near-interface O vacancy in GeO2/Ge(001), 0.9 Å into the amorphous GeO2 from interface 2, at a site bonded to 2 Ge; HSE06 (remark: one site in one model; this method missed its lab check); isotropic Ge-73 hyperfine coupling of the atom with the most spin (charge state +1) -161.6 MHz
Ge vacancy defect near the (001) Ge/HfO2 interface, 7.5 Å into the Ge from interface 1, the upper (001) face of Ge against HfO2, at a site bonded to 4 Ge; HSE06 (remark: one site in one model; this method missed its lab check); isotropic Ge-73 hyperfine coupling of the atom with the most spin (charge state +1) -139.7 MHz
Ge vacancy near the interface of a pseudomorphic Ge layer grown on Si(001), 8.0 Å into the Ge from interface 1, at a site bonded to 4 Ge; HSE06 (remark: one site in one model; this method missed its lab check); isotropic Ge-73 hyperfine coupling of the atom with the most spin (charge state -1) -217.1 MHz